Computed values

Q: What does r2SCAN meta-GGA give for ScCu₄Al₈H (#139) (no spin)?
A: The density is 4.47 g/cm³, the cohesive energy is 3.85 eV/atom and the states at Fermi level is 0.30 per eV per atom.